Crystal & Symmetry & Method & Alloy formation enthalpy from the P6322 parent compounds SeO$_3$ and WO$_3$ [meV atom⁻¹] \\
\hline
O$_6$SeW & P312 & DFT (PBEsol) & -26.54 \\